According to r2SCAN+rVV10, a full inhibitor layer of 1-octanethiol (bound by OctSH + NH2* → C8H17S* + NH3) on a-Si3N4 with 4.3 NH2/nm² and 4.3 NH/nm² (surface cell area 1.16 nm², 3.4 molecules nm⁻²) (remark: one patch of a glass that a learned potential made; the slab has a lower form; this layer may not form) has a slab E_HOMO (vacuum level = 0) of -5.06 eV and a lowest unoccupied state of the slab, referenced to vacuum of -1.25 eV.
According to r2SCAN+rVV10, a full inhibitor layer of butylphosphonic acid (bound by BuPO3H2 + OH* → PC4H10O3* + H2O) on amorphous HfO2 surface bearing 6.7 OH groups per nm² (surface cell area 1.19 nm², 3.3 molecules nm⁻²) (remark: one patch of a glass that a learned potential made; sensitive to the site; some protons have moved) has a slab E_HOMO (vacuum level = 0) of -5.85 eV and a lowest unoccupied state of the slab, referenced to vacuum of -1.53 eV.
According to HSE06//r2SCAN+rVV10, hydroxylated monoclinic ZrO2(-111), with 4.5 bridging OH per nm², after adsorbing 1.5 HCl per nm² (1.33 nm² cell) (remark: a rebuilt layer, which a real surface needn't reach) has a vacuum-referenced valence-band maximum (VBM) of the slab of -7.50 eV and an absolute conduction band edge energy of the slab (vacuum scale) of -2.23 eV.
At the r2SCAN+rVV10 level, an inhibitor layer of FC6H4NH2 (bound by FC6H4NH2 → C6H5NF* + H*, opening a bond of the surface) on methyl-functionalized amorphous SiO2 (model of SiOCH) with 2.8 Si-CH3/nm² and 1.4 OH/nm² (surface cell area 1.45 nm², 0.7 molecules nm⁻²) (remark: one patch of a glass that a learned potential made; the slab may have a lower form; this layer may not form) shows a slab E_HOMO (vacuum level = 0) of -5.46 eV and a lowest unoccupied state of the slab, referenced to vacuum of -1.61 eV.
According to r2SCAN+rVV10, the etch step (*Si)2(*SiCl)Si• + CH3F(g) → (*Si)2(*SiCl)SiF + CH3(g) (the dangling bond taking F from CH3F) on Si(100)-(2×1), with one Cl on each dimer atom (1.18 nm² cell) (remark: its k-points omit Γ, so the gap may be too wide) has a vacuum-aligned HOMO level of the starting slab of -6.07 eV, a slab conduction band minimum (CBM) including surface states, relative to vacuum, before reaction of -4.94 eV and an E_HOMO of the reacted slab (E_vac = 0, any gas product removed) of -6.27 eV.
At the r2SCAN+rVV10 level, the etch step (*Ge)2GeF2 + HF(g) → (*Ge)GeF3 + *GeH (HF breaking the Ge-Ge back bond; once the site has reacted with 1 F2) on Ge(111) with a single fluorine atom chemisorbed on each first-layer germanium atom (computational cell spanning 1.25 nm² in the surface plane) (remark: an adsorbed atom starts beneath the surface; its k-points omit Γ, so the gap may be too wide) shows a vacuum-aligned HOMO level of the starting slab of -7.59 eV and a slab conduction band minimum (CBM) including surface states, relative to vacuum, before reaction of -6.09 eV.
According to HSE06//r2SCAN+rVV10, fluorinated α-Al2O3(0001), with 15.3 bridging F per nm², after replacing 1.5 O per nm² by 2 F each (simulation cell with a 1.37 nm² cross-section parallel to the surface) (remark: a rebuilt layer, which a real surface needn't reach) has a vacuum-referenced valence-band maximum (VBM) of the slab of -10.35 eV and an absolute conduction band edge energy of the slab (vacuum scale) of -2.46 eV.
At the r2SCAN+rVV10 level, a neutral N atom on Si's site in H-capped 4H-SiC(0001) (calculated in a cell of 0.98 square nanometers) (remark: includes a rearrangement of the surface; its k-points omit Γ, so the gap may be too wide; the dopant has lost some of that site's bonds) shows a highest occupied level of the slab (with N in the top atomic layer, relative to vacuum) of -4.90 eV, a lowest unoccupied level of the slab (with N in the top atomic layer, relative to vacuum) of -3.58 eV, a highest occupied level of the slab (with N in the third atomic layer, relative to vacuum) of -4.98 eV and a lowest unoccupied level of the slab (with N in the third atomic layer, relative to vacuum) of -3.94 eV.
At the r2SCAN+rVV10 level, a full inhibitor layer of butylphosphonic acid (bound by BuPO3H2 + OH* → PC4H10O3* + H2O) on W native oxide, modeled as a-WO3 with 4.1 OH/nm² (surface cell area 1.46 nm², 1.4 molecules nm⁻²) (remark: one more molecule would fit; one patch of a glass that a learned potential made) shows a slab E_HOMO (vacuum level = 0) of -7.62 eV and a lowest unoccupied state of the slab, referenced to vacuum of -4.85 eV.
At the r2SCAN+rVV10 level, the etch step *NH + HCl(g) → Cl (on 1 H) + *NH-H (HCl splitting its H-Cl bond) on AlN(10-10) with each surface Al terminated by one F and each surface N by one H (computational cell spanning 0.93 nm² in the surface plane) shows a vacuum-aligned HOMO level of the starting slab of -8.55 eV and a slab conduction band minimum (CBM) including surface states, relative to vacuum, before reaction of -3.28 eV.
At the r2SCAN+rVV10 level, initially bare wurtzite ZnO(10-10), after replacing 6.0 O per nm² by S (1.34 nm² cell) shows a vacuum-referenced valence-band maximum (VBM) of the slab of -6.06 eV and an absolute conduction band edge energy of the slab (vacuum scale) of -4.89 eV.
According to r2SCAN+rVV10, a neutral Sn atom on Si's site in H-saturated Si(001)-(2×1) surface (calculated in a cell of 2.36 square nanometers) (remark: its k-points omit Γ, so the gap may be too wide) has a highest occupied level of the slab (with Sn in the top atomic layer, relative to vacuum) of -5.01 eV, a lowest unoccupied level of the slab (with Sn in the top atomic layer, relative to vacuum) of -3.65 eV, a highest occupied level of the slab (with Sn in the second atomic layer, relative to vacuum) of -5.01 eV and a lowest unoccupied level of the slab (with Sn in the second atomic layer, relative to vacuum) of -3.65 eV.
At the HSE06//r2SCAN+rVV10 level, Si0.5Ge0.5(100)-(2×1), with one H on each dimer atom, after replacing 4.9 H per nm² by F (simulation cell with a 1.23 nm² cross-section parallel to the surface) (remark: a rebuilt layer, which a real surface needn't reach; one random arrangement of the alloy; r2SCAN+rVV10 missed its lab check on level shifts) shows a vacuum-referenced valence-band maximum (VBM) of the slab of -6.04 eV and an absolute conduction band edge energy of the slab (vacuum scale) of -5.08 eV.
At the r2SCAN+rVV10 level, the reaction AsH2C(CH3)3(g) → AsHC(CH3)3* + H* (dissociative adsorption; AsHC(CH3)3 goes to the In atom and H to the P atom) at two bonded surface atoms (bare In and bare P) on pristine (110) facet of InP (calculated in a cell of 1.47 square nanometers) (remark: its k-points omit Γ, so the gap may be too wide) shows a vacuum-referenced highest occupied level of the unreacted slab of -5.61 eV and a lowest unoccupied orbital energy of the unreacted slab on the vacuum scale of -3.66 eV.
According to HSE06//r2SCAN+rVV10, anatase TiO2(101) after O-to-Cl exchange of 5.2 O atoms/nm² (2 Cl per O removed), starting from the clean surface (simulation cell with a 1.16 nm² cross-section parallel to the surface) has a vacuum-referenced valence-band maximum (VBM) of the slab of -8.74 eV and an absolute conduction band edge energy of the slab (vacuum scale) of -6.08 eV.
According to HSE06//r2SCAN+rVV10, an otherwise bare In2O3(111) slab in the bixbyite structure carrying 1.7 adsorbed HCl per nm² (simulation cell with a 1.78 nm² cross-section parallel to the surface) has a vacuum-referenced valence-band maximum (VBM) of the slab of -7.17 eV and an absolute conduction band edge energy of the slab (vacuum scale) of -4.73 eV.